Calculated properties

DFT-LDA gives a freestanding sheet of O2PbSn (P4/nmm) (2 ML) a CBM depth below vacuum of 2.73 eV.
DFT (PBEsol) gives a (11-20) slab of Ga2NP (R3m) (3.5 Å thick layer) a CBM depth below vacuum of 3.34 eV.
PBE+D3 gives a (11-20) slab of GeN2Zn (R3m) (4.8 Å thick layer) a CBM depth below vacuum of 4.86 eV.
HSE06@PBE predicts that a (11-20) slab of CuPt-ordered AsGa2P (4.0 Å thick layer) has a CBM depth below vacuum of 3.39 eV.